Computed values

electron-induced heterolytic cleavage NbCl$_4$ → NbCl$_3$⁺ + Cl⁻ in the gas phase
functional: ωB97M-V//ωB97X-D3(BJ)
remark: not checked against measurements
thermodynamic threshold energy at 0 K: 8.57 eV